According to PBEsol, an Ag substitutional on Cu in Al7Ca3Cu2 (C2/m) (site fraction 1/6) has a density of states within about 0.4 eV of the Fermi level of 0.390 states/eV per atom.

According to HSE12s+SOC, a sheet of Ge2Sb4STe7 (Pm) (1 layer) (remark: doubtful) has an ionization energy of 5.7 eV.

At the r2SCAN level, F2H2OV2 (C2/c) shows a density of 3.434 g/cm³, a mean distance to the nearest neighbour of 1.843 Å, a lattice constant a of 12.67 Å, a lattice constant b of 4.744 Å, a lattice constant c of 5.184 Å and a β of the conventional cell of 101.5 °.

At the r2SCAN level, a Sn substitutional on As (site 2 of 4) in ordered GaAs0.625Sb0.375 (P-4) (site fraction 1/10) shows a calculated widest gap near the Fermi level of 0.462 eV and a calculated gap between filled and empty levels of 0.000 eV.

At the HSE06 level, a neutral Te vacancy (site 1 of 3) in Pb8Se3Te5 (P2/m) (32-atom cell) shows a calculated widest gap near the Fermi level of 0.254 eV and a calculated gap between filled and empty levels of 0.254 eV.

At the HSE06 level, a (001) slab of IrScTi (about 8 Å thick, orientation given in the ordered crystal's axes, with yttrium in place of the outermost scandium) shows a calculated band gap of 0.0 eV.

At the PBEsol+SOC level, a (100) slab of CuSb2Sm (P4/nmm) (d_slab = 4.3 Å) shows a surface energy of 0.8 J/m².

At the HSE06 level, a (010) slab of Li3Ni2O6Sb (C2/m) (d_slab = 4.5 Å) shows a calculated band gap of 3.3 eV.

According to SevenNet-l3i5 (machine-learned potential), Ba3Lu4O9 (R32) has an elastic constant C44 of 43.08 GPa, a Poisson's ratio (Hill average) of 0.277, a longitudinal speed of sound in a polycrystal of 4.784 km/s, a transverse speed of sound in a polycrystal of 2.657 km/s and an elastic Debye temperature of 346.7 K.

According to PBEsol, the neutral Ge vacancy (site 2 of 3) in BaGe6 (P2_1/m) (Ba-rich environment, 28 atoms per supercell) has a formation energy of 0.3 eV.

According to r2SCAN+rVV10, a (100) slab of AlCo3Si5 (C2/c) (d_slab = 11.4 Å) has a work function of 5.0 eV.

According to HSE06, a (10-10) slab of PdSc6Si2 (P-62m) (d_slab = 6.3 Å) has a density of states within about 0.2 eV of the Fermi level of 0.593 states/eV per atom.

According to GAM, a (100) slab of CoSi2Zr3 (Pnma) (d_slab = 10.5 Å) has a work function of 3.8 eV.

At the HSE06+D3 level, Bi2In2GaSbSe9 (Cm) shows a volume of 27 Å³ per atom.

At the r2SCAN level, a (11-20) slab of PtSbSr (P-6m2) (d_slab = 4.5 Å) shows a surface energy of 0.8 J/m².

According to HISS, the (110) surface of Lu2Zr2O7 (C2/m) (10.9 Å film) has an ionization energy of 8.2 eV.